{"compound": "PtZnSi", "space_group": "P4/nmm, No. 129", "method": "HSE03+SOC", "density of states N(E) averaged over approximately EF ± 0.2 eV [states/eV per atom]": 0.331}
{"compound": "Mg₃CoMn₆O₁₆", "space_group": "P3m1, No. 156", "method": "r2SCAN meta-GGA", "remark": "not the ground state; doubtful", "hole eff. mass (directional harmonic avg.) [m0]": 5.765}
{"compound": "Sc₂ZrZnN", "space_group": "P4/mmm, No. 123", "method": "r2SCAN meta-GGA", "formation enthalpy [eV per atom]": -1.06}
{"compound": "PbZn3Se4", "space_group": "P-43m", "method": "MACE-MPA-0 (machine-learned potential)", "formation enthalpy [eV per atom]": -0.55}
{"compound": "GaAlSb₂", "space_group": "Pmc2₁, No. 26", "method": "SCAN0", "theoretical band gap [eV]": 1.78}
{"compound": "MgPt2Ni", "space_group": "C2/m", "method": "DFT (PBEsol)", "net spin moment [μB per atom]": 0.16}
{"compound": "CaPdCoP₂", "space_group": "F222, No. 22", "method": "DFT (PBEsol)", "net spin moment [μB per atom]": 0.20}
{"compound": "Ca4SnAs", "space_group": "P4/mmm", "method": "r2SCAN meta-GGA", "a-axis lattice constant [Å]": 5.134, "c lattice constant [Å]": 7.252, "density [g/cc]": 3.075, "mean nearest-neighbor separation [Å]": 3.116}